{"compound": "CH2CHCH* on Si-terminated t-WSi2(112)", "method": "optB88-vdW//rev-vdW-DF2", "remark": "the same calculation in rev-vdW-DF2 missed its lab check", "formation energy (against CH4(g) and H2(g)) [eV]": 2.32}
{"compound": "reaction Mo(C6H6)2* + O* → Mo(cyclo[CCHCHCHCHCH])(C6H6)* + OH* on Mo(110)", "method": "harmonic transition-state theory on RPBE//rev-vdW-DF2", "log10 of the forward rate constant in s⁻¹ (200 °C, per site at unit coverages)": -1.6, "log10 of the forward rate constant in s⁻¹ (300 °C, per site at unit coverages)": 0.9, "log10 of the forward rate constant in s⁻¹ (400 °C, per site at unit coverages)": 2.7, "log10 of the backward rate constant in s⁻¹ (300 °C, per site at unit coverages)": -11.2}
{"compound": "aqueous transformation of the reactants HBr and In(OH)2(OIn(OH)2(H2O))(H2O) into the products InBr(OH)2(H2O) and In(OH)3(H2O)", "system": "un-ionized molecules at 1 M in pure water, without explicit solvation", "method": "PBE0-D3(BJ)/SMD//B3LYP-D4", "remark": "checked against only a few measurements", "Gibbs energy of reaction at 25 °C [kJ/mol]": -73.7}
{"compound": "amorphous SiO2 with 4.1 OH per nm²", "system": "reaction O-H* + HfCl4 → O-HfCl3* + HCl at a full inhibitor layer of butanoic acid (bound by nPrCOOH + OH* → C4H7O2* + H2O; 3.4 per nm²), 1.45 nm² cell", "method": "rev-vdW-DF2//r2SCAN+rVV10", "remark": "not checked against measurements; one patch of a glass that a learned potential made; the slab has a lower form", "reaction energy (from the separated reactants to the adsorbed products) [eV]": -0.45, "reaction energy (from the separated reactants to the separated products) [eV]": 0.17}
{"compound": "amorphous hydrogenated silicon carbonitride (a-SiCN:H) containing 39 at.% hydrogen (Si36N22C28H54 model)", "system": "one Ne atom", "method": "rev-vdW-DF2 on r2SCAN+rVV10 geometries", "remark": "not checked against measurements; the glass is a bond-switching model", "barrier to permeation (highest point of the easiest path through the glass, relative to the free gas, median over 5 cells) [eV]": 0.21, "barrier to diffusion (highest point of the easiest path through the glass, relative to the lowest site, median over 5 cells) [eV]": 0.28}
{"compound": "a 5-layer stack of MoS2 in AbA BcB AbA BcB AbA stacking", "system": "sites lettered from the bottom, anions in capitals", "method": "r2SCAN+rVV10", "remark": "not checked against measurements", "interlayer binding energy (per interface) [meV/Å²]": 22.13}
{"compound": "a-InGaZnO (In:Ga:Zn = 5:1:3)", "system": "O atom (bonded to 3 In and 1 Zn at 1.93 to 2.21 Å), quenched structure 1, no defects", "method": "HSE06 on r2SCAN geometries", "remark": "such values missed their lab check; a learned potential made the glass", "quadrupole coupling C_Q of ¹⁷O [MHz]": 3.07}
{"compound": "RhAl", "space_group": "Pm-3m", "system": "jump of one host Al atom into a neighboring Al vacancy, jump distance 2.98 Å, fractional displacement (1, 0, 0)", "method": "PBEsol", "remark": "not checked against measurements", "energy barrier [eV]": 2.11}